Calculated properties

Crystal, Symmetry, Case, Theory, Specific surface energy [J m⁻²]
Al2Ga3PAs4(0 1 0), Cm, 6.0 Å thick film, PET-MAD-S 1.6 (machine-learned potential), 0.8